Relaxed structures from a DFT study of interstitial Mg at the threading edge (a-type) dislocation in AlN (P63mc)

They can include metastable forms and reference structures, such as a clean host or a free molecule. Learned potentials proposed many of the starting structures, and made any amorphous part.

The defect in the dipole's cell (Al340MgN340, charge -2), relaxed in r2SCAN:
681
Lattice="26.4386 0 -0.0002 1.6211 26.9622 -0.0001 0 0 9.9566" pbc="T T T"
Al 15.021 19.523 0
Al 12.009 19.637 0
Al 19.995 21.685 0
Al 13.658 22.277 0
N 8.976 9.059 1.829
N 22.184 16.245 1.844
N 25.097 16.386 1.844
N 23.609 18.906 1.761
N 24.559 21.935 1.789
N 22.196 0.135 1.899
N 18.918 0.154 1.908
N 25.527 0.297 1.893
N 15.577 0.366 1.91
N 2.406 0.473 1.894
N 5.707 0.634 1.9
N 12.258 0.577 1.908
N 8.979 0.689 1.906
N 20.568 2.805 1.9
N 23.802 2.832 1.899
N 17.328 2.881 1.907
N 0.651 2.965 1.898
N 3.967 3.139 1.9
N 14.021 3.071 1.909
N 7.321 3.333 1.906
N 10.666 3.303 1.909
N 19.009 5.506 1.901
N 22.181 5.478 1.897
N 25.368 5.531 1.897
N 15.808 5.619 1.908
N 2.163 5.669 1.902
N 12.525 5.841 1.916
N 5.464 5.889 1.911
N 8.973 6.255 1.941
N 20.653 8.185 1.891
N 23.713 8.191 1.889
N 17.612 8.27 1.893
N 26.765 8.288 1.888
N 14.621 8.443 1.891
N 3.329 8.477 1.884
N 11.744 8.725 1.867
N 6.201 8.768 1.861
N 19.201 10.948 1.884
N 22.181 10.89 1.879
N 25.165 10.951 1.878
N 1.677 11.126 1.88
N 16.259 11.115 1.887
N 4.579 11.379 1.876
N 13.359 11.352 1.883
N 7.478 11.619 1.865
N 10.471 11.607 1.867
N 20.703 13.615 1.871
N 23.658 13.608 1.864
N 17.781 13.786 1.883
N 26.588 13.774 1.869
N 3.051 14.026 1.876
N 14.877 14.015 1.886
N 5.979 14.232 1.875
N 11.958 14.223 1.88
N 8.971 14.299 1.877
N 19.279 16.433 1.871
N 1.535 16.686 1.868
N 16.384 16.687 1.885
N 4.476 16.877 1.875
N 13.451 16.876 1.886
N 7.464 16.975 1.88
N 10.469 16.975 1.884
N 20.832 19.024 1.857
N 26.403 19.344 1.852
N 17.955 19.351 1.883
N 2.919 19.524 1.868
N 15.003 19.534 1.889
N 5.927 19.637 1.88
N 12 19.644 1.89
N 8.965 19.679 1.886
N 19.83 21.96 1.901
N 16.741 22.145 1.89
N 27.625 22.126 1.855
N 4.281 22.252 1.879
N 7.404 22.334 1.888
N 10.526 22.346 1.894
N 13.641 22.279 1.897
N 22.198 24.343 1.906
N 18.712 24.638 1.908
N 25.628 24.595 1.883
N 2.5 24.785 1.884
N 15.413 24.841 1.905
N 5.75 24.925 1.891
N 8.97 24.998 1.898
N 12.178 24.971 1.902
Al 25.096 18.139 2.447
Al 23.606 20.556 2.404
Al 24 23.653 2.441
Al 22.181 1.943 2.476
Al 18.937 1.963 2.481
Al 25.471 2.082 2.477
Al 15.639 2.15 2.486
Al 2.343 2.256 2.478
Al 5.673 2.43 2.481
Al 12.312 2.371 2.487
Al 8.99 2.496 2.484
Al 20.586 4.602 2.483
Al 23.78 4.629 2.481
Al 17.387 4.678 2.486
Al 0.573 4.751 2.482
Al 3.853 4.919 2.486
Al 14.131 4.855 2.492
Al 7.224 5.121 2.504
Al 10.787 5.083 2.514
Al 19.104 7.304 2.488
Al 22.182 7.275 2.485
Al 25.268 7.327 2.485
Al 16.052 7.414 2.493
Al 1.899 7.456 2.488
Al 4.897 7.646 2.491
Al 13.056 7.606 2.496
Al 7.712 7.946 2.501
Al 10.221 7.916 2.499
Al 20.674 9.981 2.485
Al 23.687 9.985 2.482
Al 17.682 10.069 2.489
Al 26.689 10.084 2.483
Al 14.733 10.245 2.489
Al 3.209 10.271 2.484
Al 6.108 10.537 2.482
Al 11.833 10.505 2.485
Al 8.973 10.756 2.482
Al 19.2 12.741 2.483
Al 22.176 12.678 2.477
Al 25.159 12.738 2.476
Al 1.666 12.919 2.478
Al 16.269 12.918 2.486
Al 13.362 13.145 2.486
Al 4.574 13.165 2.48
Al 7.491 13.367 2.486
Al 10.451 13.358 2.488
Al 20.684 15.396 2.474
Al 23.66 15.38 2.464
Al 17.774 15.588 2.484
Al 26.602 15.556 2.468
Al 3.058 15.82 2.474
Al 14.873 15.816 2.487
Al 5.993 16.005 2.482
Al 11.943 16 2.489
Al 8.97 16.068 2.487
Al 22.151 17.992 2.452
Al 19.329 18.233 2.475
Al 1.496 18.482 2.461
Al 16.441 18.493 2.484
Al 4.449 18.661 2.475
Al 13.484 18.665 2.488
Al 7.457 18.756 2.482
Al 10.48 18.757 2.486
Al 18.233 21.144 2.472
Al 26.194 21.133 2.45
Al 2.768 21.305 2.464
Al 15.168 21.318 2.486
Al 5.862 21.42 2.474
Al 12.074 21.429 2.484
Al 8.971 21.464 2.48
Al 20.294 23.629 2.48
Al 17.012 23.902 2.482
Al 27.341 23.889 2.452
Al 4.159 24.032 2.466
Al 7.377 24.121 2.475
Al 10.57 24.133 2.48
Al 13.771 24.06 2.482
Al 22.17 26.19 2.468
Al 18.819 26.401 2.485
Al 25.518 26.372 2.467
Al 2.407 26.56 2.47
Al 15.5 26.621 2.485
Al 5.708 26.712 2.474
Al 8.975 26.792 2.479
Al 12.221 26.763 2.482
Mg 21.002 20.714 2.939
N 23.158 20.696 4.11
N 8.97 10.725 4.338
N 23.661 15.371 4.343
N 22.113 17.995 4.319
N 25.046 18.173 4.318
N 18.933 1.993 4.394
N 22.187 1.97 4.389
N 25.474 2.11 4.385
N 15.636 2.18 4.398
N 2.344 2.284 4.387
N 12.302 2.402 4.401
N 5.675 2.457 4.395
N 8.987 2.52 4.398
N 20.589 4.617 4.388
N 23.783 4.645 4.385
N 17.388 4.695 4.392
N 0.571 4.77 4.386
N 3.847 4.941 4.391
N 14.131 4.877 4.398
N 10.759 5.122 4.404
N 7.232 5.15 4.4
N 19.109 7.3 4.381
N 22.184 7.274 4.379
N 25.265 7.327 4.377
N 1.885 7.45 4.375
N 16.064 7.404 4.381
N 4.864 7.622 4.369
N 13.085 7.58 4.375
N 10.252 7.831 4.352
N 7.68 7.853 4.35
N 17.675 10.049 4.377
N 20.673 9.966 4.374
N 23.691 9.973 4.371
N 26.695 10.07 4.37
N 14.724 10.22 4.377
N 3.214 10.253 4.37
N 6.111 10.508 4.361
N 11.826 10.474 4.366
N 19.187 12.712 4.37
N 22.178 12.657 4.363
N 25.169 12.723 4.362
N 1.679 12.901 4.366
N 16.248 12.886 4.376
N 4.588 13.142 4.366
N 13.341 13.117 4.374
N 7.497 13.345 4.359
N 10.439 13.335 4.362
N 20.671 15.362 4.354
N 17.745 15.546 4.371
N 26.605 15.55 4.354
N 3.07 15.798 4.363
N 14.847 15.784 4.376
N 6 15.988 4.366
N 11.925 15.979 4.372
N 8.965 16.053 4.369
N 19.259 18.174 4.359
N 1.486 18.462 4.35
N 16.398 18.457 4.373
N 4.447 18.65 4.366
N 13.461 18.648 4.379
N 7.453 18.748 4.373
N 10.469 18.747 4.377
N 18.178 21.11 4.375
N 26.078 21.114 4.353
N 2.735 21.303 4.369
N 15.146 21.317 4.389
N 5.851 21.423 4.376
N 12.063 21.431 4.386
N 8.963 21.467 4.382
N 20.379 23.647 4.402
N 23.984 23.675 4.36
N 17.01 23.93 4.4
N 27.329 23.896 4.368
N 4.154 24.047 4.378
N 7.373 24.135 4.384
N 10.565 24.147 4.389
N 13.763 24.08 4.394
N 22.168 26.235 4.393
N 18.823 26.426 4.401
N 25.519 26.401 4.382
N 2.408 26.586 4.381
N 5.709 26.737 4.386
N 15.492 26.654 4.399
N 8.973 26.814 4.391
N 12.215 26.788 4.395
Al 5.448 5.896 4.946
Al 8.978 6.308 4.869
Al 23.484 19.026 4.895
Al 26.36 19.316 4.941
Al 24.327 21.877 4.897
Al 25.592 24.595 4.946
Al 22.185 0.149 4.959
Al 18.906 0.168 4.966
Al 25.516 0.315 4.961
Al 15.589 0.369 4.976
Al 2.4 0.495 4.964
Al 12.266 0.59 4.973
Al 5.707 0.652 4.966
Al 8.984 0.702 4.969
Al 20.565 2.815 4.967
Al 23.8 2.848 4.964
Al 17.326 2.895 4.97
Al 0.645 2.985 4.964
Al 14.027 3.086 4.971
Al 3.963 3.161 4.965
Al 10.67 3.325 4.964
Al 7.322 3.354 4.961
Al 19.013 5.512 4.97
Al 22.179 5.485 4.968
Al 25.362 5.543 4.965
Al 15.82 5.626 4.968
Al 2.149 5.681 4.962
Al 12.54 5.845 4.952
Al 20.653 8.185 4.972
Al 23.71 8.192 4.97
Al 17.616 8.264 4.975
Al 26.759 8.287 4.97
Al 14.63 8.429 4.976
Al 3.32 8.466 4.971
Al 6.204 8.732 4.963
Al 11.742 8.692 4.967
Al 8.974 9.001 4.951
Al 19.196 10.942 4.975
Al 22.179 10.889 4.971
Al 25.165 10.949 4.969
Al 1.68 11.116 4.97
Al 16.252 11.101 4.976
Al 13.35 11.332 4.974
Al 4.589 11.359 4.969
Al 7.488 11.591 4.97
Al 10.461 11.579 4.971
Al 20.694 13.615 4.971
Al 23.652 13.617 4.965
Al 17.77 13.776 4.976
Al 26.588 13.773 4.964
Al 3.062 14.009 4.966
Al 14.866 13.998 4.975
Al 5.991 14.214 4.97
Al 11.949 14.205 4.975
Al 8.972 14.285 4.972
Al 22.154 16.28 4.959
Al 19.269 16.435 4.979
Al 25.068 16.413 4.952
Al 1.534 16.669 4.958
Al 16.381 16.673 4.975
Al 4.479 16.862 4.967
Al 13.449 16.862 4.977
Al 7.466 16.966 4.972
Al 10.469 16.965 4.976
Al 17.954 19.329 4.973
Al 2.895 19.509 4.962
Al 15.012 19.522 4.982
Al 5.919 19.63 4.97
Al 12.005 19.637 4.979
Al 8.965 19.675 4.975
Al 16.776 22.129 4.995
Al 27.542 22.109 4.957
Al 4.254 22.253 4.964
Al 7.398 22.338 4.97
Al 10.532 22.348 4.975
Al 13.657 22.277 4.981
Al 22.134 24.371 4.954
Al 18.757 24.594 4.993
Al 2.48 24.795 4.958
Al 15.435 24.846 4.978
Al 5.744 24.938 4.965
Al 8.973 25.009 4.97
Al 12.189 24.979 4.974
Al 20.739 19.107 5.054
Al 19.899 21.757 5.092
N 11.744 8.726 6.846
N 6.2 8.768 6.84
N 8.976 9.059 6.807
N 7.478 11.619 6.843
N 10.471 11.607 6.845
N 20.703 13.619 6.849
N 23.657 13.615 6.843
N 26.583 13.785 6.848
N 22.182 16.252 6.822
N 25.079 16.419 6.826
N 1.533 16.687 6.846
N 23.555 19.011 6.755
N 26.387 19.333 6.822
N 2.904 19.52 6.847
N 24.301 21.859 6.8
N 27.535 22.098 6.845
N 22.193 0.133 6.878
N 18.917 0.161 6.886
N 25.521 0.287 6.871
N 15.577 0.368 6.889
N 2.402 0.467 6.873
N 5.705 0.632 6.878
N 12.259 0.576 6.886
N 8.979 0.688 6.884
N 20.568 2.806 6.879
N 23.802 2.831 6.877
N 17.327 2.883 6.885
N 0.648 2.961 6.876
N 3.966 3.137 6.879
N 14.02 3.071 6.887
N 7.321 3.332 6.884
N 10.666 3.303 6.888
N 19.009 5.507 6.879
N 22.181 5.478 6.876
N 25.368 5.531 6.876
N 15.808 5.62 6.886
N 2.162 5.669 6.88
N 12.525 5.841 6.894
N 5.463 5.888 6.889
N 8.973 6.254 6.919
N 20.653 8.186 6.869
N 23.713 8.192 6.867
N 17.612 8.271 6.872
N 26.765 8.289 6.866
N 14.622 8.444 6.87
N 3.328 8.478 6.863
N 19.202 10.95 6.862
N 22.181 10.893 6.858
N 25.164 10.954 6.856
N 1.675 11.129 6.858
N 16.259 11.117 6.866
N 4.579 11.38 6.854
N 13.359 11.352 6.861
N 17.782 13.792 6.862
N 3.05 14.027 6.854
N 14.877 14.015 6.864
N 5.978 14.232 6.854
N 11.958 14.223 6.859
N 8.971 14.299 6.855
N 19.284 16.452 6.856
N 16.383 16.687 6.863
N 4.473 16.877 6.854
N 13.451 16.875 6.864
N 7.462 16.976 6.859
N 10.469 16.975 6.862
N 20.846 19.08 6.863
N 17.957 19.348 6.855
N 15.006 19.53 6.868
N 5.92 19.636 6.858
N 12 19.644 6.868
N 8.963 19.679 6.865
N 19.834 21.968 6.888
N 16.763 22.128 6.882
N 4.254 22.245 6.859
N 7.396 22.332 6.867
N 10.526 22.344 6.873
N 13.647 22.276 6.877
N 22.182 24.357 6.883
N 18.719 24.643 6.899
N 25.603 24.566 6.859
N 2.485 24.77 6.863
N 15.418 24.837 6.884
N 5.744 24.92 6.87
N 8.968 24.997 6.876
N 12.179 24.969 6.881
Al 23.657 15.39 7.445
Al 26.587 15.576 7.444
Al 22.138 18.007 7.43
Al 25.038 18.198 7.415
Al 1.474 18.483 7.442
Al 26.025 21.097 7.408
Al 2.719 21.299 7.436
Al 23.953 23.634 7.42
Al 27.317 23.869 7.433
Al 4.15 24.027 7.445
Al 22.162 26.193 7.45
Al 25.509 26.356 7.442
Al 2.401 26.55 7.447
Al 22.181 1.942 7.455
Al 18.937 1.966 7.46
Al 25.468 2.076 7.454
Al 15.639 2.151 7.465
Al 2.34 2.252 7.456
Al 5.672 2.429 7.459
Al 12.312 2.37 7.465
Al 8.99 2.495 7.462
Al 20.587 4.603 7.461
Al 23.781 4.628 7.459
Al 0.572 4.749 7.461
Al 17.387 4.679 7.465
Al 3.852 4.918 7.464
Al 14.13 4.856 7.47
Al 7.224 5.12 7.482
Al 10.787 5.083 7.493
Al 19.104 7.305 7.467
Al 22.182 7.275 7.463
Al 25.268 7.327 7.463
Al 16.052 7.415 7.471
Al 1.898 7.456 7.466
Al 4.896 7.646 7.469
Al 13.057 7.606 7.474
Al 7.711 7.946 7.479
Al 10.221 7.916 7.477
Al 20.674 9.982 7.463
Al 23.687 9.987 7.461
Al 17.682 10.07 7.467
Al 26.688 10.085 7.461
Al 14.734 10.246 7.467
Al 3.208 10.273 7.462
Al 6.107 10.537 7.46
Al 11.833 10.505 7.463
Al 8.972 10.756 7.46
Al 19.201 12.744 7.462
Al 22.176 12.681 7.455
Al 25.158 12.742 7.454
Al 1.661 12.925 7.455
Al 16.271 12.921 7.465
Al 13.362 13.146 7.465
Al 4.573 13.165 7.459
Al 7.49 13.367 7.464
Al 10.451 13.358 7.466
Al 20.684 15.404 7.454
Al 17.78 15.6 7.465
Al 3.053 15.821 7.453
Al 14.875 15.817 7.465
Al 5.991 16.006 7.461
Al 11.943 16 7.467
Al 8.969 16.069 7.465
Al 19.354 18.28 7.476
Al 16.45 18.494 7.467
Al 4.44 18.662 7.452
Al 13.486 18.664 7.467
Al 7.453 18.756 7.46
Al 10.479 18.757 7.465
Al 23.05 20.612 7.502
Al 18.314 21.123 7.475
Al 15.183 21.315 7.465
Al 5.848 21.419 7.45
Al 12.077 21.429 7.463
Al 8.967 21.464 7.458
Al 20.324 23.59 7.48
Al 17.026 23.89 7.459
Al 7.373 24.119 7.453
Al 10.57 24.132 7.459
Al 13.774 24.058 7.46
Al 18.822 26.402 7.467
Al 15.503 26.617 7.462
Al 5.706 26.709 7.452
Al 8.974 26.791 7.457
Al 12.222 26.761 7.46
N 4.864 7.622 9.347
N 10.252 7.831 9.33
N 7.68 7.853 9.329
N 23.691 9.973 9.349
N 26.695 10.07 9.348
N 3.215 10.252 9.348
N 6.111 10.507 9.339
N 11.826 10.474 9.344
N 8.97 10.725 9.316
N 19.188 12.713 9.348
N 22.178 12.656 9.341
N 25.17 12.721 9.339
N 1.682 12.899 9.343
N 4.589 13.141 9.344
N 7.497 13.345 9.338
N 10.44 13.335 9.34
N 20.676 15.361 9.332
N 23.663 15.368 9.324
N 26.614 15.543 9.328
N 3.072 15.797 9.342
N 6.002 15.988 9.344
N 8.966 16.053 9.347
N 22.126 17.995 9.293
N 19.29 18.19 9.344
N 25.077 18.154 9.287
N 1.495 18.463 9.333
N 4.452 18.649 9.343
N 23.223 20.675 9.285
N 26.118 21.113 9.307
N 2.75 21.303 9.339
N 23.996 23.679 9.343
N 27.333 23.903 9.349
N 18.934 1.992 9.373
N 22.187 1.969 9.367
N 25.475 2.111 9.362
N 15.637 2.179 9.377
N 2.344 2.285 9.365
N 12.303 2.403 9.379
N 5.675 2.458 9.372
N 8.987 2.521 9.376
N 20.589 4.617 9.366
N 23.783 4.645 9.363
N 17.389 4.694 9.371
N 0.571 4.77 9.363
N 3.847 4.942 9.369
N 14.131 4.877 9.376
N 10.759 5.123 9.383
N 7.232 5.15 9.378
N 19.109 7.3 9.359
N 22.184 7.273 9.357
N 25.265 7.326 9.355
N 1.885 7.45 9.353
N 16.064 7.404 9.36
N 13.085 7.58 9.353
N 17.676 10.049 9.355
N 20.673 9.966 9.352
N 14.725 10.221 9.356
N 16.25 12.888 9.354
N 13.342 13.118 9.352
N 17.753 15.552 9.351
N 14.851 15.786 9.355
N 11.927 15.979 9.351
N 16.415 18.463 9.357
N 13.467 18.648 9.358
N 7.455 18.748 9.35
N 10.471 18.747 9.355
N 18.19 21.12 9.363
N 15.147 21.317 9.367
N 5.856 21.423 9.352
N 12.064 21.431 9.364
N 8.965 21.466 9.359
N 20.391 23.637 9.4
N 17.01 23.934 9.377
N 4.156 24.049 9.356
N 7.374 24.136 9.362
N 10.566 24.147 9.367
N 13.764 24.08 9.372
N 22.17 26.231 9.375
N 18.826 26.426 9.382
N 25.522 26.404 9.355
N 2.409 26.589 9.357
N 5.71 26.738 9.364
N 15.492 26.655 9.377
N 8.973 26.814 9.369
N 12.215 26.788 9.373
Al 8.978 6.308 9.847
Al 22.187 0.148 9.935
Al 18.908 0.165 9.944
Al 25.518 0.317 9.937
Al 2.401 0.496 9.942
Al 5.708 0.652 9.944
Al 8.984 0.702 9.947
Al 20.565 2.814 9.945
Al 23.8 2.848 9.942
Al 17.327 2.894 9.948
Al 0.645 2.986 9.942
Al 14.027 3.085 9.949
Al 3.963 3.162 9.942
Al 10.67 3.325 9.942
Al 7.323 3.354 9.939
Al 19.013 5.512 9.948
Al 22.179 5.485 9.946
Al 25.362 5.543 9.943
Al 15.82 5.626 9.946
Al 2.149 5.681 9.94
Al 12.54 5.845 9.93
Al 5.448 5.896 9.924
Al 23.71 8.192 9.948
Al 26.76 8.286 9.948
Al 3.32 8.465 9.949
Al 6.204 8.732 9.942
Al 11.743 8.692 9.945
Al 8.975 9.001 9.929
Al 22.179 10.889 9.949
Al 25.166 10.948 9.947
Al 1.681 11.114 9.947
Al 4.589 11.359 9.947
Al 7.489 11.591 9.948
Al 10.461 11.579 9.95
Al 20.696 13.616 9.949
Al 23.653 13.615 9.942
Al 26.591 13.769 9.94
Al 3.062 14.008 9.943
Al 5.991 14.214 9.948
Al 22.156 16.287 9.933
Al 25.079 16.403 9.921
Al 19.281 16.451 9.945
Al 1.536 16.668 9.933
Al 4.481 16.863 9.944
Al 23.523 18.989 9.864
Al 20.791 19.236 9.926
Al 17.988 19.341 9.95
Al 26.368 19.324 9.905
Al 2.903 19.512 9.936
Al 5.922 19.631 9.947
Al 24.418 21.881 9.85
Al 27.567 22.111 9.91
Al 4.262 22.254 9.938
Al 7.401 22.338 9.947
Al 22.146 24.357 9.932
Al 25.598 24.605 9.925
Al 2.484 24.799 9.935
Al 5.746 24.94 9.943
Al 8.974 25.009 9.948
Al 15.59 0.368 9.952
Al 12.266 0.591 9.95
Al 20.653 8.185 9.95
Al 17.617 8.264 9.953
Al 14.63 8.429 9.954
Al 19.196 10.943 9.953
Al 16.253 11.103 9.954
Al 13.351 11.332 9.952
Al 17.773 13.781 9.952
Al 14.868 14 9.953
Al 11.949 14.206 9.953
Al 8.973 14.285 9.95
Al 16.388 16.677 9.952
Al 13.452 16.862 9.955
Al 7.468 16.966 9.95
Al 10.471 16.965 9.954
Al 8.968 19.675 9.952
Al 16.78 22.131 9.951
Al 10.534 22.348 9.953
Al 18.763 24.585 9.953
Al 15.436 24.847 9.953
Al 12.189 24.98 9.951
